Calculated properties

Calculations on a free-standing (001) slab of monoclinic (P21/c) ZrO<sub>2</sub> with 3 cation layers (pristine surface) with HSE06 on r²SCAN+rVV10 geometries (remark: not checked against measurements; it may have no barrier to the lower form; only metastable; the k-mesh can miss a band edge) yield an electron affinity from the bulk band edge for the surface with the higher vacuum level of 3.17 eV and a χ (bulk CBM, lower-E<sub>vac</sub> side) of 2.95 eV.